Simulation summary

gaseous MnH(CO)2, name: dicarbonylhydridomanganese; binary-encounter-Bethe (BEB) theory on G0W0 levels//ωB97X-D3(BJ) (remark: not checked against measurements; a ground state's spin is unsure); total electron-impact ionization cross section Q_ion(8 eV): 0.112 Å²; total electron-impact ionization cross section Q_ion(10 eV): 0.434 Å²; total electron-impact ionization cross section Q_ion(12 eV): 1.01 Å²; total electron-impact ionization cross section Q_ion(15 eV): 1.87 Å²; total electron-impact ionization cross section Q_ion(20 eV): 3.67 Å²; total electron-impact ionization cross section Q_ion(30 eV): 6.73 Å²
gaseous CuCp(CNMe), name: (cyclopentadienyl)(methyl isocyanide)copper; binary-encounter-Bethe (BEB) theory on G0W0 levels//ωB97X-D3(BJ) (remark: not checked against measurements); total electron-impact ionization cross section Q_ion(8 eV): 0.301 Å²; total electron-impact ionization cross section Q_ion(10 eV): 1.11 Å²; total electron-impact ionization cross section Q_ion(12 eV): 2.09 Å²; total electron-impact ionization cross section Q_ion(15 eV): 4.42 Å²; total electron-impact ionization cross section Q_ion(20 eV): 8.80 Å²; total electron-impact ionization cross section Q_ion(30 eV): 15.5 Å²